Calculations on the reaction Ru(dmbd)(CO)3* → Ru(CO)3* + dmbd* on Ru(10-15) precovered with 1.2 dmbd per nm² (1.69 nm² cell, dmbd: 2,3-dimethylbutadiene) with harmonic transition-state theory on RPBE//rev-vdW-DF2 (remark: may be too fast, as any rise to the separated fragments isn't counted) yield a log10 of the reaction probability per collision from the gas (300 °C, if the layer doesn't block it) of -2.5.
With harmonic transition-state theory on RPBE//rev-vdW-DF2, we obtain for the elementary step MoO₂Cl₂* → MoO₂Cl* + Cl* on Si-covered Mo(321) with 5.4 preadsorbed Si atoms per nm² (surface cell area 1.11 nm²) (remark: the barrier may be too high, as the path starts above the reactants' lowest state; may be too fast, as any rise to the separated fragments isn't counted) a log10 of the reaction probability per collision from the gas (300 °C) of 0.0.
Calculations on the reaction Rh(C2H4)2(acac)* → Rh(C2H4)2* + acac* on Rh(211) precovered with 11.2 H per nm² (1.78 nm² cell, acac: acetylacetonate) with harmonic transition-state theory on RPBE//rev-vdW-DF2 (remark: may be too fast, as any rise to the separated fragments isn't counted) yield a log10 of the reaction probability per collision from the gas (300 °C, if the layer doesn't block it) of -15.4.
With harmonic transition-state theory on optB88-vdW//rev-vdW-DF2, we obtain for the reaction Ni(dmap)2* → Ni(CH3N(CH3)CH2C(CH3)O)(dmap)* + H* on Al-terminated NiAl(100) (dmap: 1-dimethylamino-2-propoxide) (remark: the same calculation in rev-vdW-DF2 missed its lab check on barriers; the barrier may be too low, as DFT didn't follow the whole path) a log10 of the reaction probability per collision from the gas (300 °C) of 0.0.
Calculations on the dissociation of adsorbed Ir(CH₂CHCH₂)(CO)₃ to adsorbed Ir(CH₂CHCH₂)(CO)₂ and CO on the Ir(211) surface with NH preadsorbed at a coverage of 7.7 nm⁻² (surface cell area 1.82 nm²) with harmonic transition-state theory on RPBE//rev-vdW-DF2 (remark: may be too fast, as any rise to the separated fragments isn't counted) yield a log10 of the reaction probability per collision from the gas (300 °C, if the layer doesn't block it) of -7.0.
With harmonic transition-state theory on r2SCAN+rVV10//rev-vdW-DF2, we obtain for the reaction Cu(dmap)2* → Cu(dmap)* + dmap* on Al-terminated θ-CuAl2(001) precovered with 2.7 C2H5 per nm² (1.83 nm² cell, dmap: 1-dimethylamino-2-propoxide) (remark: the same calculation in rev-vdW-DF2 missed its lab check on clean surfaces' barriers; the saddle has no imaginary mode on a rigid slab; the surface itself rearranges; may be too fast, as any rise to the separated fragments isn't counted) a log10 of the reaction probability per collision from the gas (300 °C, if the layer doesn't block it) of 0.0.
Calculations on Al(CH₃)₂Cl* dissociation to Al(CH₃)Cl* and CH₃* on the Al-terminated Al₃Ti(110) surface at a precoverage of 15.0 F nm⁻² (surface cell area 1.4 nm²) with harmonic transition-state theory on optB88-vdW//rev-vdW-DF2 (remark: the same calculation in rev-vdW-DF2 missed its lab check on clean surfaces' barriers; the layer has a lower arrangement that the search missed; the barrier may be too high, as the path starts above the reactants' lowest state; the surface itself rearranges; the layer rearranges into a higher form than its reference, and a lower one may exist; may include a further rebuilding of the surface; may be too fast, as any rise to the separated fragments isn't counted) yield a log10 of the reaction probability per collision from the gas (300 °C, if the layer doesn't block it) of -7.6.
With harmonic transition-state theory on RPBE//rev-vdW-DF2, we obtain for the reaction Si3H8* → SiH3SiHSiH3* + H* on Si-terminated tetragonal WSi2(112) precovered with 14.5 F per nm² (1.24 nm² cell) (remark: the layer has a lower arrangement that the search missed; the surface itself rearranges; counts from the reactant's rearranged layer; the top may be too high, as its layer is in a higher form than the reactant's; may include a further rebuilding of the surface) a log10 of the reaction probability per collision from the gas (300 °C, if the layer doesn't block it) of -20.5.
With harmonic transition-state theory on r2SCAN+rVV10//rev-vdW-DF2, we obtain for the reaction SiH₂Cl₂* → SiH₂Cl* + Cl* on Si-terminated NbSi₂(10-12) precovered with 3.9 N(CH₃)₂ per nm² (surface cell area 1.53 nm²) (remark: the same calculation in rev-vdW-DF2 missed its lab check on clean surfaces' barriers; the barrier may be far too high, as the path may not begin at the reactant's lowest pose; the layer rearranges into a higher form than its reference, and a lower one may exist; getting through the layer probably has a higher barrier; the saddle is mainly another motion than the bond's breaking; further bonds break past the saddle) a log10 of the reaction probability per collision from the gas (300 °C, if the layer doesn't block it) of -3.7.
With harmonic transition-state theory on rev-vdW-DF2, we obtain for SiH₂I₂* dissociation to SiHI₂* + H* over Br-precovered (8.8 nm⁻²), Si-terminated C54-TiSi₂(111) (surface cell area 1.36 nm²) (remark: this method missed its lab check on clean surfaces' barriers; the layer has a lower arrangement that the search missed; the barrier may be too high, as the path starts above the reactants' lowest state; the surface itself rearranges; counts from the reactant's rearranged layer; the top may be too high, as its layer is in a higher form than the reactant's; the search may have missed a lower arrangement of the layer; may include a further rebuilding of the surface; the layer is metastable) a log10 of the reaction probability per collision from the gas (300 °C, if the layer doesn't block it) of -18.3.
With harmonic transition-state theory on optB88-vdW//rev-vdW-DF2, we obtain for the reaction SiH3N(CH3)2* → SiH2N(CH3)2* + H* on Si-terminated CoSi2(111) precovered with 3.6 CO per nm² (1.12 nm² cell) (remark: the same calculation in rev-vdW-DF2 missed its lab check on clean surfaces' barriers; any barrier to entering the layer is left out; may be too fast, as any rise to the separated fragments isn't counted) a log10 of the reaction probability per collision from the gas (300 °C, if the layer doesn't block it) of -3.2.